First-principles data

Calculations on a surface Al atom (bonded to 3 O, and to As of the adsorbate; 0.2 Å above the adsorbate-free surface's top heavy atom) beside intact adsorbed AsH3 on clean α-Al2O3(0001) (θ = 0.73 nm⁻²) with HSE06 ΔSCF on r²SCAN+rVV10 geometries (remark: its lab check passed, but had no case like this) yield a XPS chemical shift of Al 2p3/2 from the substrate component of -0.14 eV.

Calculations on a surface Al atom (bonded to 6 Ru and 3 Al, and to O of the adsorbate; level with the adsorbate-free surface's top heavy atom; one of 2 alike) beside reacted SiMe3(OMe) (split into C3H9OSi (on Al and Ru) and CH3 (on Al and Ru)) on pristine RuAl(110) (θ = 1.00 nm⁻²) with RPBE ΔSCF on r²SCAN+rVV10 geometries (remark: its lab check passed, but had no case like this; other products may be lower) yield a XPS chemical shift of Al 2p3/2 from the substrate component of 0.60 eV.

With PBEsol ΔSCF on r²SCAN+rVV10 geometries, we obtain for an Al atom (in C2H7AlN; bonded to N and C, and to 2 N of the surface) of the adsorbed product of the step N-AlEt2* + NH3 → N-AlEt(NH2)* + C2H6 (earlier: AlEt3 monomer binds at N-H and loses Et as C2H6) on AlN(10-10) with one NH2 on each surface Al atom and one H on each surface N atom (θ = 1.08 nm⁻²) (remark: its lab check passed, but had no case like this; the product may have lower forms) a XPS chemical shift of Al 2p3/2 from the substrate component of -0.15 eV.

With PBEsol ΔSCF on r²SCAN+rVV10 geometries, we obtain for a surface Al atom (bonded to 6 Ni and 3 Al, and to Cl of the adsorbate; 0.1 Å above the adsorbate-free surface's top heavy atom; one of 4 alike) beside intact adsorbed TiCl4 on pristine NiAl(110) (θ = 1.08 nm⁻²) (remark: its lab check passed, but had no case like this) a XPS chemical shift of Al 2p3/2 from the substrate component of 0.40 eV.

With r²SCAN ΔSCF on r²SCAN+rVV10 geometries, we obtain for an Al atom (bonded to 3 N, and to O of the surface) of intact adsorbed Al(NMe2)3 on amorphous SiO2 surface at a coverage of 4.1 OH per nm² (θ = 0.69 nm⁻²) (remark: not checked against measurements; one small patch, and a learned potential made the glass; the surface is metastable, as it has a lower form; at best metastable, as a reacted form is lower) a core-level Al 2p3/2 binding-energy shift (relative to Al bonded to 3 N in gaseous Al(NMe2)3) of 0.73 eV, an initial-state part of the Al 2p3/2 shift (relative to Al bonded to 3 N in gaseous Al(NMe2)3) of 1.33 eV and a final-state (screening) part of the Al 2p3/2 shift (relative to Al bonded to 3 N in gaseous Al(NMe2)3) of -0.60 eV.